* transition state for nitrogen diffusion into stepped rhodium(211), the most weakly bound atom of an adsorbed layer of 9.9 N atoms/nm² (7 per cell), with the others left on the surface, between its most stable site on the surface and that up to 2.15 Å deep: rev-vdW-DF2 (remark: a whole plane shifted sideways, so it may depend on the slab's size) vibrational frequency of N in the fixed host (lower of two modes across the path) 490 cm⁻¹, vibrational frequency of N in the fixed host (higher of two modes across the path) 637 cm⁻¹
* atomic nitrogen adsorbed on the Si–Ti-terminated (0001) surface of Ti5Si3, 2.1 N atoms/nm², most stable site: rev-vdW-DF2 vibrational frequency of N in the fixed host (lowest of three modes) 352 cm⁻¹, vibrational frequency of N in the fixed host (middle of three modes) 359 cm⁻¹, vibrational frequency of N in the fixed host (highest of three modes) 482 cm⁻¹
* an extra N atom in amorphous Ta4N, in one cell, at the highest saddle of the easiest endless path, with nearby atoms Ta 2.02, Ta 2.12, Ta 2.15, Ta 2.33, Ta 2.33 Å away: r²SCAN (remark: a learned potential made the glass; no mode is imaginary here, as the unstable one also moves the host) vibrational frequency of N in the fixed host (lowest of three modes) 156 cm⁻¹, vibrational frequency of N in the fixed host (middle of three modes) 398 cm⁻¹, vibrational frequency of N in the fixed host (highest of three modes) 632 cm⁻¹